Calculations on the (110) surface plane of MnCoPtAl (F$\bar{4}$3m, #216) (4.2 Å thick film) with SevenNet-0 (machine-learned potential) yield a surface energy of 1.58 J/m².

With DFT (PBEsol), we obtain for the (11$\bar{2}$0) surface plane of Cr$_2$RhN (R3m, #160) (5.4 Å thick film) (remark: doubtful) a density of states within about 0.2 eV of the Fermi level of 1.224 states/eV per atom.

With r²SCAN+SOC, we obtain for the $\mathrm{Zn_{Al}}$ defect in Pt$_5$AlSi (P4/mmm, #123) (1 out of 4) a density of states within about 0.4 eV of the Fermi level of 0.473 states/eV per atom.

With r2SCAN meta-GGA, we obtain for the (010) surface of InAlSe2 (P-1) (5.0 Å film) an ionization potential of 5.51 eV.

Calculations on NbPtS$_2$TeSe (P1, #1) with rev-vdW-DF2 (remark: doubtful: it relaxed to a cell whose proportions differ from the given one's by over 8%) yield an energy of formation of -0.61 eV per atom.

With HSE06 hybrid DFT, we obtain for the (001) surface plane of cesium borohydride (F$\bar{4}$3m, #216) (10.8 Å thick film) a calculated band gap of 6.64 eV.

With mBEEF, we obtain for the neutral P_{i} defect in CsO8P2Ta (C2/m) (48 atoms per supercell) a calculated widest gap near the Fermi level of 1.361 eV and a calculated gap between filled and empty levels of 1.158 eV.

With r2SCAN meta-GGA, we obtain for Cr$_2$WMoC$_4$ (Pmm2, #25) a lattice constant a of 2.737 Å, a lattice constant b of 2.821 Å and a lattice constant c of 9.691 Å.

With MACE-MPA-0+D3(BJ) (machine-learned potential), we obtain for ThOHCl (R-3m) a volume of 16.0 Å³ per atom.

With r2SCAN meta-GGA, we obtain for the $\mathrm{Pt_{Si}}$ defect in zinc-blende silicon carbide (1 out of 16) a calculated widest gap near the Fermi level of 1.203 eV and a calculated gap between filled and empty levels of 0.000 eV. Measurements on undoped SiC (beta, F-43m) find a band gap of 2.4 eV.

Calculations on the $\mathrm{Cd_{V}}$ defect in CaV$_2$O$_4$ (Cmcm, #63) (1 out of 12) with DFT (PBEsol) (remark: doubtful: the cells may be in different spin or electronic states, so their differences needn't come from the stated change) yield a spin polarisation near the Fermi level of 78.05 %, a net spin moment of the cell of 18.65 μB and a largest spin moment on one atom of 1.554 μB.

Calculations on InGe (P4/mmm, #123) with r²SCAN-L (remark: doubtful: the k-mesh, or the interpolation on it, may be too coarse) yield an energy of mixing from In and Ge in the I4/mmm structure of 16.94 meV/atom.

Calculations on the (110) surface plane of RuPtNiAl$_3$ (P4mm, #99) (6.4 Å thick film) with PET-OMat-S (machine-learned potential) yield a surface energy of 1.56 J/m².

Calculations on the $\mathrm{F_{Cl}}$ defect (2-fold site) in K$_2$NaIrCl$_6$ (I4/m, #87) (1 out of 18) with ωB97X yield a calculated widest gap near the Fermi level of 8.640 eV and a calculated gap between filled and empty levels of 8.640 eV.

Calculations on the (010) surface plane of LaYIrGa (Amm2, #38) (8.3 Å thick film) with HSE06 hybrid DFT (remark: doubtful: it includes the strain energy of another functional's geometry) yield a surface energy of 0.90 J/m².

With r²SCAN+SOC, we obtain for the (100) surface of Ti5Te (Cmmm) (6.0 Å film) a surface energy of 1.52 J/m².

With r2SCAN meta-GGA, we obtain for the $\mathrm{Ga_{Co}}$ defect (9-fold site) in HfCoAl (P31m, #157) (1 out of 9) a substitution energy of -0.36 eV.

With SevenNet-l3i5 (machine-learned potential), we obtain for the (100) surface plane of ScMnPt$_2$ (I4/mmm, #139) (4.1 Å thick film) a surface energy of 1.50 J/m².

With PBEsol+SOC, we obtain for europium(II) hydride (Pnma, #62) a net moment of 2.32 μB per atom.

Calculations on a sheet of Re2SSe2Te (P-1) (1 layer) with HISS yield a calculated band gap of 1.96 eV.

With MN15-L, we obtain for Si substituting for Ge (site 3 of 3) in Sr2Zn3InGe4 (P-4m2) (25% Si) a density of states within about 0.4 eV of the Fermi level of 0.212 states/eV per atom.

With HSE06 hybrid DFT, we obtain for the $\mathrm{Ca_{Sr}}$ defect in SrMgPt$_2$Zn (I$\bar{4}$m2, #119) (1 out of 5) a density of states within about 0.4 eV of the Fermi level of 0.285 states/eV per atom.

Calculations on the neutral $\mathrm{V_{Zn}}$ defect (site 3 of 3) in Sr$_2$Zn$_4$GaSn$_3$ (P$\bar{4}$m2, #115) (30-atom supercell, elemental reference states) with TM (remark: doubtful: it includes the strain energy of another functional's geometry) yield a defect formation energy of 0.53 eV.

With SOGGA, we obtain for the (110) surface of Ti3Cu (P4/mmm) (8.1 Å film) a work function of 3.95 eV.